Measurements on unstrained Bi2 Te3 (R-3m) find a hole mass of 0.2 m_e (300 K). DFT-LDA predicts that Bi2 Te3 [R3̄m] (biaxial ε∥ = -0.75%, (0001) plane) (remark: doubtful: the gap is so narrow that the bands may be inverted) has a directional harmonic mean hole mass ⟨1/mh*⟩⁻¹ of 0.055 mₑ.
DFT (PBEsol) predicts that Pb3Ti2SnO9 [Pm] (-1% biaxial strain in the (001) plane) (remark: doubtful) has a directional harmonic mean hole mass ⟨1/mh*⟩⁻¹ of 0.549 mₑ.
optB88-vdW predicts that Al4 As1 P3 [Amm2] has a directional harmonic mean hole mass ⟨1/mh*⟩⁻¹ of 0.306 mₑ.
rev-vdW-DF2 predicts that B1 N2 Sc1 [P3m1] has a directional harmonic mean hole mass ⟨1/mh*⟩⁻¹ of 1.108 mₑ.
DFT (PBEsol) predicts that calcite-type ScBO₃ (+2.4% [0001]/[11̄00] shear strain) (remark: doubtful) has a directional harmonic mean hole mass ⟨1/mh*⟩⁻¹ of 1.649 mₑ.
DFT (PBEsol) gives Nb1 O5 Ta1 [P2/m] (biaxial ε∥ = +0.75%, (001) plane) (remark: doubtful) a directional harmonic mean hole mass ⟨1/mh*⟩⁻¹ of 2.054 mₑ.
DFT (PBEsol) predicts that Ga1 In1 N2 [P3m1] has a directional harmonic mean hole mass ⟨1/mh*⟩⁻¹ of 0.140 mₑ.
r2SCAN meta-GGA gives YScAlN3 [Imm2] (+3.6% uniaxial strain along [001]) a directional harmonic mean hole mass ⟨1/mh*⟩⁻¹ of 0.409 mₑ, an E(ε) − E(0) of 16.10 meV per atom and an axial stress under uniaxial loading (tensile positive) of 12.11 GPa.
GLLB-SC predicts that Br3 Cs1 Sr1 [P1] (remark: doubtful) has a directional harmonic mean hole mass ⟨1/mh*⟩⁻¹ of 2.055 mₑ.
DFT (PBEsol) gives Ag3 Cl4 Li1 [C2/m] (biaxial ε∥ = -1.5%, (001) plane) (remark: doubtful) a directional harmonic mean hole mass ⟨1/mh*⟩⁻¹ of 0.872 mₑ.
DFT (PBEsol) predicts that Cd4 S1 Se5 Zn2 [P3m1] has a directional harmonic mean hole mass ⟨1/mh*⟩⁻¹ of 0.225 mₑ.
DFT (PBE) predicts that Al1 Ga2 In1 O6 [R3] (biaxial ε∥ = +2%, (0001) plane) (remark: doubtful) has a directional harmonic mean hole mass ⟨1/mh*⟩⁻¹ of 1.610 mₑ.
DFT (PBE) gives Cr1 La2 O6 [I4̄2m] (biaxial ε∥ = -0.5%, (001) plane) (remark: doubtful) a directional harmonic mean hole mass ⟨1/mh*⟩⁻¹ of 2.495 mₑ.
optB88-vdW predicts that In2GaAl3P6 [P-4m2] (-3% biaxial strain in the (110) plane) has a directional harmonic mean hole mass ⟨1/mh*⟩⁻¹ of 0.266 mₑ.
PBEsol+D3 predicts that a 2D slab of In2 S1 Se1 (remark: doubtful) has a directional harmonic mean hole mass ⟨1/mh*⟩⁻¹ of 3.810 mₑ.
mBJ gives Al1 Ga3 Sb4 [Pmm2] (-0.75% strain applied along the [010] axis) a directional harmonic mean hole mass ⟨1/mh*⟩⁻¹ of 0.160 mₑ.
mBJ gives Ge4 Si7 Sn1 [Cm] (+2.25% strain applied along the [010] axis) a directional harmonic mean hole mass ⟨1/mh*⟩⁻¹ of 0.210 mₑ.
DFT-LDA gives Ca1 Hf2 O6 Sr1 [P4/mmm] (remark: doubtful) a directional harmonic mean hole mass ⟨1/mh*⟩⁻¹ of 1.241 mₑ.
DFT (PBEsol) predicts that Cs2PdC2 [P-3m1] has a directional harmonic mean hole mass ⟨1/mh*⟩⁻¹ of 0.588 mₑ.
DFT-LDA gives Al1 As6 Ga5 [P3m1] a directional harmonic mean hole mass ⟨1/mh*⟩⁻¹ of 0.095 mₑ.
DFT (PBEsol) predicts that Ge1 Hg1 Mg1 O6 Sn1 [R3] (remark: doubtful) has a directional harmonic mean hole mass ⟨1/mh*⟩⁻¹ of 2.096 mₑ.
DFT-LDA predicts that Al3 N4 Sc1 [P3m1] (under 4 GPa pressure) has a directional harmonic mean hole mass ⟨1/mh*⟩⁻¹ of 1.294 mₑ.
DFT (PBE) predicts that Ba1 I1 P1 Yb1 [R3m] (remark: doubtful) has a directional harmonic mean hole mass ⟨1/mh*⟩⁻¹ of 0.704 mₑ.
DFT (PBEsol) predicts that cubic PbTiO3 [Pm-3m] has a directional harmonic mean hole mass ⟨1/mh*⟩⁻¹ of 0.410 mₑ.
vdW-DF-C09 gives Al1 Ga1 O3 [Cm] (biaxial ε∥ = +1.6%, (001) plane) (remark: doubtful) a directional harmonic mean hole mass ⟨1/mh*⟩⁻¹ of 5.774 mₑ.
DFT (PBE) predicts that Hf2 K1 La1 O6 [Pmm2] (remark: doubtful) has a directional harmonic mean hole mass ⟨1/mh*⟩⁻¹ of 1.508 mₑ.
DFT (PBE) predicts that C5 Pb1 Si4 [R3m] (biaxial ε∥ = +2.4%, (0001) plane) has a directional harmonic mean hole mass ⟨1/mh*⟩⁻¹ of 0.626 mₑ, an E(ε) − E(0) of 18.08 meV per atom and a mean in-plane stress (negative in compression) of 9.857 GPa.
PBE+D3 predicts that CaSrF2I2 [R-3m] has a directional harmonic mean hole mass ⟨1/mh*⟩⁻¹ of 0.676 mₑ.
RPBE predicts that Ca6 O4 S1 Se1 [P3̄m1] has a directional harmonic mean hole mass ⟨1/mh*⟩⁻¹ of 0.582 mₑ.
DFT (PBEsol) predicts that O2 Sn1 [P4₂/nmc] (remark: doubtful) has a directional harmonic mean hole mass ⟨1/mh*⟩⁻¹ of 1.051 mₑ.
DFT-LDA gives Al7 N8 Sc1 [Cm] (+4.5% [100]/[001] shear strain) a directional harmonic mean hole mass ⟨1/mh*⟩⁻¹ of 0.814 mₑ.
DFT (PBEsol) gives Bi1 O4 Sb1 [Cmmm] a directional harmonic mean hole mass ⟨1/mh*⟩⁻¹ of 0.679 mₑ.